DFT (r2SCAN) gives orthorhombic NaScSe2 (Pmmn) an E_f of -1.8 eV/atom.

DFT (r2SCAN) predicts that rhombohedral Li5Ir2Ga3 (R-3m) has an E_f of -0.4 eV/atom.

DFT-PBE gives orthorhombic ScPt2Be (Pnma) an E_f of -1.0 eV/atom.

DFT (r2SCAN) gives cubic YCo2Sn (Fm-3m) an E_f of -0.2 eV/atom.

DFT-PBE predicts that monoclinic Ti2O2(BO3) (C2/c) has an E_f of -2.8 eV/atom.

r2SCAN+U predicts that Li4VCl6F (F-43m) has an E_f of -2.0 eV/atom.

DFT (r2SCAN) gives LiAgSe (P-43m) an E_f of -0.8 eV/atom.

r2SCAN+U gives orthorhombic VCl2 (Pmma) an E_f of -1.5 eV/atom. Experimentally, VCl2 (CdI2 type, P-3m1) has a formation enthalpy of -110 kcal/mol (298 K).